Computed values

substitutional rhenium on the tungsten sublattice of an unsupported 2H-WSe₂ monolayer at 2% tensile biaxial strain by HSE06 (remark: a hybrid suits the metal reservoir poorly; a lower bound, as the guest's own compounds aren't counted; not checked against measurements) -> E_form (neutral, W-rich, hcp Re reservoir) 1.44 eV, E_form (neutral, Se-rich, hcp Re reservoir) -0.47 eV
nearest-neighbor N_S–N_S pair on opposite sides of a free-standing 2H-MoS₂ monolayer by r2SCAN+rVV10 (remark: a lower bound, as the guest's own compounds aren't counted; not checked against measurements) -> neutral defect formation energy (Mo-rich, N from N₂ gas) 0.67 eV, neutral defect formation energy (S-rich, N from N₂ gas) 3.44 eV
Sb on Ga's site in free-standing monolayer GaSe by rev-vdW-DF2 (remark: not checked against measurements) -> charge-neutral formation energy, solid Sb and solid Ga references 2.21 eV
free-standing 2H-WS₂ monolayer with Bi at the S site by r2SCAN+rVV10 (remark: not checked against measurements) -> neutral defect formation energy (solid bismuth and α-sulfur references) 3.04 eV
Ta on Zr's site in free-standing monolayer 1T-ZrS2 by rev-vdW-DF2 (remark: a lower bound, as the guest's own compounds aren't counted; not checked against measurements) -> energy of formation when neutral, zirconium-rich, taking tantalum from its bcc crystal 2.01 eV, energy of formation when neutral, sulfur-rich, taking tantalum from its bcc crystal -2.68 eV
a vacancy of S in free-standing monolayer 1T-SnS2 by r2SCAN+rVV10 (remark: not checked against measurements) -> formation energy in the 0 charge state from α-S 2.10 eV, defect formation energy in the neutral charge state, Sn-rich limit 1.41 eV, defect formation energy in the neutral charge state, S-rich limit 2.10 eV
Cl on Se's site in free-standing monolayer 2H-MoSe2 by HSE06 (remark: not checked against measurements) -> defect formation energy in the neutral charge state, with chemical potentials set by Cl₂ gas and solid Se 1.04 eV
Pd adatom on free-standing monolayer InSe by rev-vdW-DF2 (remark: not checked against measurements) -> uncharged-defect formation energy (μ_Pd from bulk fcc Pd) 1.17 eV